Simulation summary

formula, space group, theory, remark, result
tin dioxide (101) covered by trigonal germanium dioxide (10-10), -, r2SCAN+rVV10 with HSE06 band edges, -, valence offset (film less substrate) 0.103 eV; conduction offset (film less substrate) 2.68 eV
strontium sulfide (100) covered by molybdenum monoboride (001), -, r2SCAN+rVV10 with HSE06 band edges, this method failed a lab check: a barrier's change between two metals on one substrate, electron barrier 1.10 eV; hole barrier 2.31 eV
magnesium heptaboride (010) covered by zinc gallate (110), -, r2SCAN+rVV10 with HSE06 band edges, -, valence offset (film less substrate) -3.40 eV; conduction offset (film less substrate) -1.13 eV
ZnO2H2(101) covered by zinc oxide (10-10), -, r2SCAN+rVV10 with HSE06 band edges, -, valence offset (film less substrate) 1.23 eV; conduction offset (film less substrate) -1.17 eV
potassium magnesium fluoride (100)/strontium orthotitanate (001), -, r2SCAN+rVV10, -, work of separation 1.97 J/m²; shortest distance across 1.99 Å; interface dipole 0.945 eV
"CuRhO2(10-14) covered by zirconium silicate (100), fit 2", -, r2SCAN+rVV10 with HSE06 band edges, -, valence offset (film less substrate) -1.84 eV; conduction offset (film less substrate) 2.36 eV
"perovskite calcium stannate (010)/gallium arsenide (100), fit 2", -, r2SCAN+rVV10, -, work of separation 1.67 J/m²; shortest distance across 1.94 Å; interface dipole -0.0111 eV
Nb2PS, Pmm2, r²SCAN, -, shear modulus 122 GPa; Young's modulus 302 GPa